When Sn$_3$Si$_5$ (R3m, rhombohedral) is calculated with r2SCAN, the average volume per atom is 25 Å3/atom.

When In$_5$N$_2$As$_3$ (I$\bar{4}$m2, tetragonal) is calculated with PET-OMat-S (machine-learned potential), the minimum optical phonon frequency ω$_{min}$ at the Γ point (imaginary modes negative) is 39.34 cm⁻¹.